Calculated properties

Crystal	System	Functional	IAO-derived charge on the bismuth atom [e]	Intrinsic atomic orbital charge on the L-tartrate ligand [e]	Mean net charge per inner-sphere water molecule in the intrinsic atomic orbital basis [e]	Intrinsic atomic orbital (IAO) charge of the most positive hydrogen [e]
aqueous [Bi(C4H5O6)(H2O)7]²⁺	square antiprismatic, singlet, ligand bound by 1 carboxyl O, protonated at alcohol O ×2 and carboxyl O; ligand, in any protonation state: L-tartrate	ωB97M-V/SMD//B3LYP-D4 with no outer waters	1.83	-0.63	0.11	0.438